First-principles data

Ca<sub>3</sub>LaPt<sub>8</sub> in R3m; r2SCAN meta-GGA; electrons per atom (filled shells, La 5d): 2.4; band centre from the Fermi level (filled shells, La 5d): -3.29 eV; electrons per atom (filled shells, La 4f): 0.2; band centre from the Fermi level (filled shells, La 4f): -2.58 eV; electrons per atom (filled shells, Pt 5d): 9.1; band centre from the Fermi level (filled shells, Pt 5d): -3.40 eV